Crystal  Case  Theory  Remark  Minimum segregation energy over all sites, relative to an interstitial site in bulk Ir (negative if bound) [eV]
B at the Ir/TaN coincidence phase boundary, (111) plane of Ir against the N-terminated (0001) plane of WC-type TaN  solute coverage 1 atom per 1.02 nm², 16:13 coincidence cell, 13.9° rotation, TaN strained 2.7% and 2.7%  GGA-PBEsol  not checked against measurements; an idealized interface, with no sites tried inside the TaN  -1.65